First-principles data

Task: estimate the DFT (r2SCAN) result for SiC (space group #194).
Answer: density of states within about 0.2 eV of the Fermi energy 0.090 states/eV per atom

Task: estimate the DFT-PBE result for Ga substituting for Si in HfSiO4 (space group Cmmm) (1 in 4) (remark: doubtful: it includes the strain energy of another functional's geometry).
Answer: energy of substitution 2.88 eV

Task: estimate the vdW-DF-C09 result for a neutral tellurium-site vacancy (site 1 of 3) in ZnTe (space group #186) (36-atom supercell, Te-rich conditions) (remark: doubtful: it includes the strain energy of another functional's geometry).
Answer: defect formation energy 2.96 eV

Task: estimate the DFT-PBE result for a (001) slab of C54 TiSi₂ (film 6.4 angstroms in thickness).
Answer: average nearest-neighbour interatomic distance 2.541 Å, z_max − z_min of the slab's atomic positions 4.318 Å and minimum nearest-neighbour distance 2.518 Å